Simulation summary

With r²SCAN+SOC, we obtain for Ga2InB2P5 (R3m, rhombohedral) a formation energy of -0.14 eV atom⁻¹.
With SG4, we obtain for Ta2Nb2Pt (Cm) a formation energy of -0.22 eV atom⁻¹.
Calculations on RhCa2 (I4/mmm, tetragonal) with DFT-LDA yield a formation energy of -0.32 eV atom⁻¹.
With MACE-MPA-0 (machine-learned potential), we obtain for VAg2BaS4 (I222, orthorhombic) a formation energy of -0.87 eV atom⁻¹.